Calculated properties

## a-InGaZnO4 (cooling rate 3 K/ps), O atom (bonded to 1 Ga and 2 Zn; 3.33 Å from the defect) at an O vacancy holding one H (charge +1; as H on metal; the missing O was bonded to 2 In and 1 Ga; nearest metals Ga at 1.8 Å, In at 2.0 Å, In at 2.4 Å, Zn at 3.2 Å and Zn at 3.3 Å)
r²SCAN results
remark: not checked against measurements; a learned potential made the glass; without the cell's charged background, about 0.2 eV higher per unit of positive charge; with the core hole its sign may differ
O 1s XPS binding energy shift (initial-state approximation) referenced to the mean of all O sites in the defect-free film: -0.44 eV
O 1s BE shift (initial state only, same atom, defective minus pristine): 0.04 eV